Simulation summary

DFT-r2SCAN run on tetragonal Sc5FeCu4 (space group #123) finished: resistivity times mean free path along worst axis = 15.2 ×10⁻¹⁶ Ω m², spin polarisation of current = 24 %
DFT-r2SCAN run on tetragonal Ta4WIr5 (space group #123) finished: resistivity times mean free path along worst axis = 10.9 ×10⁻¹⁶ Ω m²
DFT-r2SCAN run on tetragonal ordered Hf1.5Zr0.5Ru (space group #123) finished: resistivity times mean free path along worst axis = 20.3 ×10⁻¹⁶ Ω m²
DFT-r2SCAN run on tetragonal PtAl4B (space group #141) finished: resistivity times mean free path along worst axis = 16.4 ×10⁻¹⁶ Ω m²
DFT-r2SCAN run on tetragonal Hf4TaFe5 (space group #123) finished: resistivity times mean free path along worst axis = 19.4 ×10⁻¹⁶ Ω m²
DFT-r2SCAN run on Nb3S5 (space group P1) finished: resistivity times mean free path along worst axis = 605 ×10⁻¹⁶ Ω m²
r²SCAN+rVV10 run on orthorhombic Hg2In2ClF (space group #26) finished: resistivity times mean free path along worst axis = 873 ×10⁻¹⁶ Ω m²
DFT-r2SCAN run on W2Rh (space group I4/mmm) finished: resistivity times mean free path along worst axis = 13.2 ×10⁻¹⁶ Ω m²
DFT-r2SCAN run on tetragonal Ba5Pt2Sn (space group #140) finished: resistivity times mean free path along worst axis = 72.2 ×10⁻¹⁶ Ω m², spin polarisation of current = -21 %
DFT-r2SCAN run on tetragonal YCu2Al9 (space group #141) finished: resistivity times mean free path along worst axis = 17.9 ×10⁻¹⁶ Ω m²
DFT-r2SCAN run on hexagonal SrAlGe (space group #187) finished: resistivity times mean free path along worst axis = 26.7 ×10⁻¹⁶ Ω m²
DFT-r2SCAN run on monoclinic Ag2Au4Zn5 (space group #12) finished: resistivity times mean free path along worst axis = 13.9 ×10⁻¹⁶ Ω m²
r²SCAN+rVV10 run on monoclinic Ba3LaS4 (space group #13) finished: resistivity times mean free path along worst axis = 37.7 ×10⁻¹⁶ Ω m²
DFT-r2SCAN run on La2NiIr4Si3 (space group P-4m2) finished: resistivity times mean free path along worst axis = 138 ×10⁻¹⁶ Ω m²
DFT-r2SCAN run on orthorhombic CuNi2SeS2 (space group #36) finished: resistivity times mean free path along worst axis = 70.1 ×10⁻¹⁶ Ω m²
DFT-r2SCAN run on tetragonal CaPtCuGa2 (space group #119) finished: resistivity times mean free path along worst axis = 13.7 ×10⁻¹⁶ Ω m²
DFT-r2SCAN run on orthorhombic Mg2Si (space group #62) finished: resistivity times mean free path along worst axis = 80.0 ×10⁻¹⁶ Ω m²
DFT-r2SCAN run on rhombohedral Ca2RhZn3 (space group #166) finished: resistivity times mean free path along worst axis = 19.2 ×10⁻¹⁶ Ω m²
DFT-r2SCAN run on tetragonal CsCu2Se2 (space group #139) finished: resistivity times mean free path along worst axis = 141 ×10⁻¹⁶ Ω m²
DFT-r2SCAN run on Sc4PdPtCu2 (space group R-3m) finished: resistivity times mean free path along worst axis = 10.2 ×10⁻¹⁶ Ω m²
r²SCAN+rVV10 run on tetragonal La5Bi4As (space group #139) finished: resistivity times mean free path along worst axis = 258 ×10⁻¹⁶ Ω m²
DFT-r2SCAN run on monoclinic Sc4Cu2Ga5 (space group #10) finished: resistivity times mean free path along worst axis = 18.1 ×10⁻¹⁶ Ω m²
DFT-r2SCAN run on monoclinic Ca3LaRh2 (space group #12) finished: resistivity times mean free path along worst axis = 47.7 ×10⁻¹⁶ Ω m²
DFT-r2SCAN run on rhombohedral Ti3Pd2Al2 (space group #166) finished: resistivity times mean free path along worst axis = 33.2 ×10⁻¹⁶ Ω m², spin polarisation of current = -15 %